Simulation summary

CH3C* → CH3* + C* on a mixed Ni/Si-terminated (010) surface of NiSi, with the axis convention b < a < c by harmonic transition-state theory on optB88-vdW//rev-vdW-DF2 (remark: the same calculation in rev-vdW-DF2 missed its lab check on barriers; the barrier may be too low, as DFT didn't follow the whole path) => base-10 logarithm of the forward reaction rate constant in s⁻¹ at 200 °C -0.8, base-10 logarithm of the forward reaction rate constant in s⁻¹ at 300 °C 1.6, base-10 logarithm of the forward reaction rate constant in s⁻¹ at 400 °C 3.3, common logarithm of the rate constant of the back reaction in s⁻¹ per site, at 300 °C and unit coverages 2.2